one N atom replacing one O atom in amorphous In-Zn oxide (In:Zn atomic ratio 1:5), charge +1, as N bonded to an O, with O bonded to Zn at 2.03 Å, Zn at 2.04 Å, Zn at 2.17 Å, and N bonded to Zn at 2.02 Å, Zn at 2.07 Å, Zn at 2.14 Å, In at 2.49 Å / DFT (r2SCAN) (remark: a learned potential made the glass) / O-N bond length 1.628 Å / highest harmonic wavenumber of the defect's atoms, with the host held 604 cm-1 / Bader charge of that O -0.94 e / Bader charge of that N -0.91 e
P21/c-phase ZrO2 with an uncompensated oxygen-vacancy concentration of 1.56% of oxygen sites, lattice-matched to the (111) plane of the polar phase at +2% biaxial strain, in its own lowest-energy orientation, Zr32O63 supercell / r2SCAN+rVV10 (remark: not checked against measurements) / shortest edge of the pseudocubic cell 4.972 Å / middle edge of the pseudocubic cell 5.120 Å / longest edge of the pseudocubic cell 5.343 Å
orthorhombic disilicon dinitride oxide (Si2N2O) in No. 36, Fe_Si defect, charge -2, spin 2, about C1 symmetry, nucleus: Fe with 1 O at 1.88 Å and 3 N at 1.98 Å, part of the defect and with the most spin / DD-PBE0 on HSE06 geometries (remark: transition-metal guests' couplings missed their lab check; the orbital term is left out, and may be large) / isotropic ⁵⁷Fe hyperfine coupling a -17.1 MHz / axial ⁵⁷Fe hyperfine coupling b (A∥ = a + 2b) 5.47 MHz
amorphous Ga2O3, Ga atom (neighbours O at 1.91, 1.92, 1.99 and 2.16 Å; nearest metal Ga at 2.98 Å; 2.01 Å from the defect) with the most spin in its sphere at an O vacancy holding one H (charge 0; as H on metal; the missing O was bonded to 3 Ga; nearest metals Ga at 1.9 Å, Ga at 2.0 Å, Ga at 2.4 Å, Ga at 3.4 Å and Ga at 3.6 Å) / DFT (r2SCAN) (remark: a learned potential made the glass; it may ionize in a larger cell; this form is never the stable one in HSE06) / net s spin on the atom (in its PAW sphere) 0.207 electrons / net p spin on the atom (in its PAW sphere) 0.078 electrons / net d spin on the atom (in its PAW sphere) 0.002 electrons
gas-phase reaction TiCp2Me2 → TiCpMe2 + Cp / ωB97M-V//PBE0-D3(BJ) (remark: not checked against measurements; unsure, as CCSD(T) disagrees) / bond dissociation enthalpy at 298 K 307.5 kJ/mol / Gibbs energy of reaction at 298 K and 1 bar 230 kJ/mol / Gibbs energy of reaction at 500 K and 1 bar 181 kJ/mol / Gibbs energy of reaction at 700 K and 1 bar 133 kJ/mol
Mn_4 cluster on α-cristobalite SiO2(101) with 4.9 single silanols per nm², most favorable adsorption geometry found, cluster unreacted with the surface / HSE06+D3(BJ)//r2SCAN+rVV10 (remark: the same calculation in r2SCAN+rVV10 missed its lab check; rests on an intact structure that is metastable against reacting with the surface; its magnetic state differs between methods) / binding energy per atom against free atoms (positive if bound) 0.98 eV / energy to split into adsorbed clusters of 2 and 2 atoms 2.30 eV
polar orthorhombic ZrO2 (space group 29) with cation-site Mg at 3.12% and compensating O vacancies on 1.56% of the O sublattice, (111) thin film, in-plane biaxial strain 0%, one Zr31MgO63 quasirandom supercell, homogeneous ferroelectric switching with the path passing through the tetragonal polymorph / DFT (r2SCAN) (remark: not checked against measurements) / switching barrier 31.2 meV per formula unit / energy of the reversed state relative to the start, with the dopants left in place 8.1 meV per formula unit / spontaneous polarization (half the charge switched along c) 47.2 μC/cm²
bare Si(100), with buckled dimers (p(2×2)), C atom (bonded to 3 H and Pt; C-Pt 2.10 Å) of intact adsorbed Pt(MeCp)Me3, coverage 0.85 per nm² / r2SCAN on r2SCAN+rVV10 geometries (remark: partly dissociated, with a bond stretched by over 18%; at best metastable, as a reacted form is lower) / Bader charge of C (ground state) -0.18 e
clean Si(001)-2x1, reaction Ge2H6(g) → Ge2H5* + H* (dissociative adsorption) at neighbouring atoms of two dimers in one row (bare Ge and bare Ge), periodic surface cell, 2.36 nm² / rev-vdW-DF2//r2SCAN+rVV10 (remark: not checked against measurements) / adsorption energy before reaction (negative if bound) -0.59 eV / reaction energy (from the separated reactants to the product) -1.57 eV / reaction energy (from the separated reactants to the product, at the best site found) -1.54 eV
CH3CO* dissociation into CH3* and CO* on Co(0001) / optB88-vdW//rev-vdW-DF2 (remark: the same calculation in rev-vdW-DF2 missed its lab check) / activation barrier from the adsorbed reactant 0.87 eV
monoclinic hafnia in No. 14, vanadium replacing Hf, total magnetization (μB): 0 for q = +1, 1 for q = 0 / HISS (remark: the host also self-traps holes; such barriers missed their lab check, and real ones can be far lower) / classical capture barrier from the configuration-coordinate curves (hole capture at charge 0) 0.08 eV / Marcus capture barrier (hole capture at charge 0) 0.03 eV
disordered RuO2 layer on Ru(0001), with 3.8 OH per nm² (a model of ruthenium's native oxide), MoCl5 adsorbed, 1.57 nm² periodic slab, gas held at 10 Pa / transition-state theory on r2SCAN+rVV10 (remark: not checked against measurements; includes a change of the surface's moments; includes a rearrangement of the surface; one patch of a glass that a learned potential made) / log10 of the equilibrium fractional coverage by the intact molecule, ignoring reactions (250 °C) 0.0
the reaction CH3CH* → CH3* + CH* on Si-terminated NiSi2(111) / optB88-vdW//rev-vdW-DF2 (remark: not checked against measurements) / reaction energy (each species adsorbed separately) -0.13 eV
Ti in P63/mmc, randomly placed Si atoms on Ti sites, 12.0 per 100 lattice sites / DFT (PBEsol) / density of states at the Fermi level 1.0 states/(eV atom)
gaseous SnMe2(CF3), name: dimethyl(trifluoromethyl)tin / binary-encounter-Bethe (BEB) theory on Hartree-Fock orbitals with an ωB97M-V threshold (remark: not checked against measurements) / peak total electron-impact ionization cross section 13.4 Å² / electron energy at the peak of the ionization cross section 84 eV
gas-phase DEA pathway of CHF2CH2 with CHF2⁻ as the ionic fragment and CH2 as the neutral fragment, parent molecule: 2,2-difluoroethyl radical / r2SCAN-D4//ωB97X-D3(BJ) (remark: not checked against measurements) / thermochemical threshold energy at 0 K 3.69 eV
slab model of the orthorhombic Pca21 ZrO2 (101) surface (free-standing, 8 cation layers), 3 adsorbed H2O per face in a 37 Å² cell, negative face given 1 H⁺ taken from the positive face, polar direction c / r2SCAN+rVV10 (remark: not checked against measurements; sensitive to the arrangement of H; the k-mesh can miss a band edge) / ionisation energy (polarization's positive face) 5.53 eV / ionisation energy (polarization's negative face) 5.78 eV / electron affinity (polarization's positive face) 1.08 eV / electron affinity (polarization's negative face) 1.33 eV / computed band gap (counting any surface states) 4.45 eV
single Mn atom on freestanding pristine monolayer 1H-MoSe2, adsorbed state, 81-atom supercell of the sheet / r2SCAN+rVV10 / highest filled level relative to the vacuum (on the atom's side) -4.03 eV / lowest empty level relative to the vacuum (on the atom's side) -3.88 eV
hexagonal gallium nitride, Co_Ga defect, defect conc. 1E20/cm3, q = -1, 3 unpaired e⁻, directional avg., excl. free-carrier scattering / r2SCAN + T-matrix and Boltzmann transport (remark: this method missed its lab check on dopants that give free carriers; the defect's scattering is probably a little low; leaves out scattering by the defect's spin or reorientation) / lattice thermal conductivity at 300 K (with only the defect's force-constant change) 176 W/(m K)
InMe3 adsorbed on bare θ-TaN(0001), ending in Ta, coverage 1.12 per nm², intact / rev-vdW-DF2 (remark: the same calculation in r2SCAN+rVV10 missed its lab check; the surface is metastable, as it has a lower form; at best metastable, as a reacted form is lower in r2SCAN+rVV10) / adsorption energy (negative if bound) -0.38 eV
an O vacancy near the interface of amorphous ZrO2 on amorphous SiO2, 2.7 Å into the amorphous ZrO2 from interface 1, at a site bonded to 3 Zr / HISS (remark: one site in one model; includes a wider rearrangement of the stack; not converged with the cell's size; a lower structure may be missing; the same calculation in HSE06 missed its lab check) / effective correlation energy U (charge +1) 0.34 eV
(La, Ta) co-doped anatase TiO2 (1 La_Ti + 1 Ta_Ti in 16 f.u.), lowest-energy config. found, stress = 0, SG C2, ideal anatase axes, a ≤ b, single domain, const. strain, T = 0 K / r2SCAN+rVV10 with PBEsol's Born charges and ε∞ (remark: this method missed its lab check; the cell is polar, so this may be a frozen ferroelectric's response) / mean static permittivity 34.5 / static permittivity along a 40.7 / static permittivity along b 40.7 / static permittivity along c 22.3
wurtzite ZnO co-doped with Li (16.7% of cation sites) and Y (16.7% of cation sites), zero stress, single Zn32Li8Y8O48 SQS, monodomain state / DFT (LDA) (remark: the same calculation in r2SCAN+rVV10 missed its lab check) / piezoelectric constant d33 19.9 pm/V / piezoelectric constant d31 -9.2 pm/V / piezoelectric constant d15 -12.4 pm/V / piezoelectric constant d33,f of a clamped film (along c) 9.63 pm/V
amorphous oxide with a metal composition of In:Ga:Zn = 1:3:2, Zn atom (bonded to 4 O; 3.80 Å from the defect) at interstitial H (charge -1; as a hydroxyl; nearest metals Ga at 2.4 Å, Zn at 2.5 Å, In at 3.1 Å, Ga at 3.4 Å and Zn at 3.7 Å) / DFT (r2SCAN) (remark: not checked against measurements; a learned potential made the glass; it may ionize in a larger cell; metals trap two of the electrons, and in HSE06 such forms are almost never as stable as charge +1; without the cell's charged background, about 0.2 eV higher per unit of positive charge; with the core hole its sign may differ) / initial-state Zn 1s binding-energy shift (relative to its element's mean in the defect-free film) -0.19 eV / initial-state Zn 1s binding-energy shift (relative to the same atom without the defect) 0.19 eV